{"compound": "ScTiN", "space_group": "R-3m", "system": "neutral N vacancy", "method": "DFT-r2SCAN", "change of the net moment by a vacancy [μB]": 0.00}